First-principles data

| compound | space group | system | theory | remark | result |
|---|---|---|---|---|---|
| Cs2SiTe3 | C2/m, #12 | - | r2SCAN+rVV10 | - | modulus of elasticity in shear 5 GPa; Young's modulus E 13 GPa |
| Al2CdGeP4 | I-42m, #121 | - | DD-r2SCANH with spin-orbit coupling | - | computed bandgap energy 2.16 eV |
| CuZn2Au3Si2Te8 | P2 | (100) surface | DFT (r2SCAN) | may be polar | surface energy γ 0.25 J/m2 |
| ISbSr2 | R-3m, #166 | - | r2SCAN+rVV10 | - | net magnetic moment μ 0.00 μ_B/atom |
| IrO6SbTi | P42nm, #102 | - | DFT (r2SCAN) | - | volumetric mass density 7.64 g cm⁻³; decomposition energy ΔE_d (compound minus competing phases) 26 meV/atom; E_coh 5.39 eV per atom |
| wurtzite-derived Mg2SbN3 | Cmc21 | - | DFT (r2SCAN) | - | net magnetic moment μ 0.00 μ_B/atom |
| GeRa2 | Pnma, #62 | - | DFT (r2SCAN) | - | net magnetic moment μ 0.00 μ_B/atom |
| NaAgF4 | I4/mcm | gap: G0W0, wavelength: 193, thickness: 500 | r2SCAN with independent particles and G0W0's gap, where absorption reaches 1 per μm | by direct transitions alone, 0.29 eV above the indirect gap | threshold energy hν for an absorption coefficient of 1 per micron 5.48 eV |
| IrMg3O6 | R-3, #148 | - | r2SCAN, at 300 K with vibrations | - | V(300 K) from r2SCAN with phonon contributions 10.97 Å³ per atom |
| AlFe(102) slab | P4/mmm, #123 | - | DFT (r2SCAN) | - | surface energy γ 2.11 J/m2 |
| AlB2 | P6/mmm | - | DFT (r2SCAN) | - | net magnetic moment μ 0.00 μ_B/atom |
| Mn3Pd2Rh | C2/m, #12 | - | DFT (r2SCAN) | - | ΔE_f -0.50 eV per atom |
| HfO8SrV2 | P21/c, #14 | - | r2SCAN+U | - | relative weight of four-phonon processes in the scattering of heat-conducting phonons at 300 K (r2SCAN+U Boltzmann transport) 7.6 % |
| LiTiCoSi | F-43m | temperature: 900, bands: hse06, carriers: holes, doping: 19 | perturbation theory (r2SCAN) | - | ε_∞ (AMSET input) 19.3 |
| P6SiTm8 | Fm-3m, #225 | - | DFT (r2SCAN) | - | volumetric mass density 7.49 g cm⁻³; decomposition energy ΔE_d (compound minus competing phases) 88 meV/atom; total density of states (TDOS) at E_F 0.27 per eV per atom |
| CoPt2 | Immm, #71 | double counting: fixed, bands: r2scan, kelvin: 600 | r2SCAN+DMFT at 600 K with a fixed double counting, paramagnetic, with an assumed rate for phonons | - | electrical resistivity at 600 K from dynamical mean-field theory 29 μΩ-cm |